Simulation summary

Formula  Case  Functional  Remark  Result
non-crystalline SiO2 with 4.1 surface OH groups per square nanometer  reaction O-[C6H12BO2]* + MoCl5 → O-MoCl4* + [C6H12BO2]Cl at a full inhibitor layer of pinacolborane (bound by HBpin + H* → BC6H12O2* + H2; 2.8 per nm²), 1.45 nm² periodic slab model  optB88-vdW//r²SCAN+rVV10  not checked against measurements; one patch of a glass that a learned potential made; the reference layer relaxed to a lower form; the slab has a lower form  transition-state energy (relative to the separated reactants) 1.22 eV; activation barrier (from the adsorbed state) 2.08 eV; reaction energy (from the separated reactants to the adsorbed products) 0.55 eV; reaction energy (from the separated reactants to the separated products) 0.75 eV
amorphous HfO2  reaction Hf-O + H2 → Hf-H + H-O of one molecule with one Hf-O bond, lowest found in a search over such bonds  r²SCAN on r²SCAN+rVV10 geometries  barely checked against measurements; a learned potential made the glass; probably about 0.2 eV too low, to judge by coupled cluster on molecules; the search is unsure in glasses with a metal; the attacked bond doesn't fully break; a higher saddle may lie on the way  transition-state energy (relative to the free gas and the empty glass) 0.74 eV
non-crystalline Al2O3 with 7.2 surface OH groups per square nanometer  reaction O-H* + Mo(MeCp)(CO)2(NO) → O-Mo(CO)2(NO)* + MeCpH (Mo(MeCp)(CO)2(NO) = dicarbonyl(methylcyclopentadienyl)(nitrosyl)molybdenum) at a full inhibitor layer of acetylacetone (enol) (bound by Hacac + OH* → C5H7O2* + H2O; 3.6 per nm²), 1.11 nm² periodic slab model  HSE06-D3(BJ)//r²SCAN+rVV10  not checked against measurements; a surface atom is drawn up, over an unknown barrier; an unconfirmed saddle; one patch of a glass that a learned potential made; the slab has a lower form  transition-state energy (relative to the separated reactants) 2.39 eV; activation barrier (from the adsorbed state) 3.04 eV; shift of the transition-state energy by the inhibitor (inhibited less uninhibited surface, each at its best site) 2.18 eV
bare Cu(111)  reaction MoCl5 → MoCl4* + Cl* at a full inhibitor layer of 3-hexyne (bound by hexyne → C6H9* + ½ H2; 2.7 per nm²), 1.48 nm² cell  optB88-vdW//r²SCAN+rVV10  not checked against measurements; from a constrained structure, not a true saddle; the inhibitors move aside, over an unknown barrier  transition-state energy (relative to the separated reactants) -1.98 eV; shift of the transition-state energy by the inhibitor (inhibited less uninhibited surface, each at its best site) 0.46 eV
clean (110) surface of molybdenum  reaction Ru(PhEt)(Et-chd) → C16H21Ru* + H* (by C-H scission; Ru(PhEt)(Et-chd) = (1-ethyl-1,4-cyclohexadiene)(ethylbenzene)ruthenium), 1.12 nm² periodic slab model  r²SCAN+rVV10  this method missed its lab check on barriers; crowded by its periodic images  transition-state energy (relative to the separated reactants) -4.14 eV
clean (0001) surface of ruthenium  reaction [C6H17N2Si]* + Hf(OtBu)4 → OtBu* + [C6H17N2Si]Hf(OtBu)3* (Hf(OtBu)4 = tetrakis(tert-butoxo)hafnium) at a full inhibitor layer of bis(dimethylamino)dimethylsilane (bound by SiMe2(NMe2)2 → SiC6H17N2* + ½ H2; 1.9 per nm²), 1.57 nm² periodic slab model  r²SCAN+rVV10  not checked against measurements; a structure isn't fully relaxed; from a constrained structure, not a true saddle  transition-state energy (relative to the separated reactants) 3.13 eV; activation barrier (from the adsorbed state) 4.07 eV
Si(111) with one H bonded to every outermost Si atom  etch step (*Si)GeBr3 + H(g) → *Si• + GeHBr3(g) (H• breaking the last Ge-Si back bond, from the Ge side), in-plane supercell area: 1.15 nm2  HSE06-D3(BJ)//r²SCAN+rVV10 with a ωB97M-V cluster correction  r2SCAN+rVV10 missed its lab check on barriers; semilocal DFT tends to lower or remove radicals' barriers; the saddle covers only a later part of the step  transition-state energy (relative to the separated reactants) 0.14 eV
amorphous Si3N4 with 4.3 NH2 and 4.3 NH per nm²  reaction N-H* + MoO2Cl2 → N-MoO2Cl* + HCl at a full inhibitor layer of phenol (bound by phenol → C6H5O* + H*; 1.7 per nm²), less one molecule per cell,, 1.16 nm² cell  optB88-vdW//r²SCAN+rVV10  not checked against measurements; its edge-sharing tetrahedra may be unusually reactive; one patch of a glass that a learned potential made; the slab has a lower form  transition-state energy (relative to the separated reactants) -0.61 eV; activation barrier (from the adsorbed state) 0.87 eV; reaction energy (from the separated reactants to the separated products) -0.34 eV
clean TiN(100)  reaction Ru(tmm)(CO)3 → Ru(tmm)(CO)2* + CO* (Ru(tmm)(CO)3 = tricarbonyl(trimethylenemethane)ruthenium) at a full inhibitor layer of N,N-dimethylaniline (bound by PhNMe2 → C8H10N* + ½ H2; 2.2 per nm²), 1.78 nm² periodic slab model  optB88-vdW//r²SCAN+rVV10  not checked against measurements  transition-state energy (relative to the separated reactants) 1.27 eV; shift of the transition-state energy by the inhibitor (inhibited less uninhibited surface, each at its best site) 1.85 eV; reaction energy (from the separated reactants to the adsorbed products) 0.58 eV
amorphous Si46N32C26H28 (SiCN:H, [H] = 21 at.%)  reaction Si-H + NH3 → Si-NH2 + H2 of one molecule with one Si-H bond, lowest value found among bonds of this type  PBE0-D3(BJ) on r²SCAN+rVV10 geometries  barely checked against measurements; the glass is a bond-switching model; this glass's gap and easiest reactions may be those of defects; probably about 0.2 eV too low, to judge by coupled cluster on molecules  transition-state energy (relative to the free gas and the empty glass) 0.47 eV
bare W(110)  reaction Hf(NMe2)4 → C8H23HfN4* + H* (by C-H scission; Hf(NMe2)4 = tetrakis(dimethylamido)hafnium) at a full inhibitor layer of thiophene (bound by thiophene → C4H4S*; 2.7 per nm²), 1.48 nm² cell  optB88-vdW//r²SCAN+rVV10  not checked against measurements  transition-state energy (relative to the separated reactants) -0.04 eV; activation barrier (from the adsorbed state) 1.10 eV; shift of the transition-state energy by the inhibitor (inhibited less uninhibited surface, each at its best site) 2.89 eV; reaction energy (from the separated reactants to the adsorbed products) -0.44 eV
amorphous hydrogenated silicon carbide (a-SiC:H) containing 42 at.% hydrogen (Si40C44H60 model)  reaction Si-CH3 + HF → Si-F + CH4 of one molecule with one Si-CH3 bond, at a representative 1.86 Å Si–C bond, with the attacked Si coordinated by 4 C, and the leaving C by 3 H and 1 Si at 107°, 113° and 114° to that bond  r²SCAN+rVV10  barely checked against measurements; the glass is a bond-switching model; other bonds change too; probably about 0.2 eV too low, to judge by coupled cluster on molecules  transition-state energy (relative to the free gas and the empty glass) 1.61 eV; activation barrier (from the molecule's lowest state beside the bond) 1.70 eV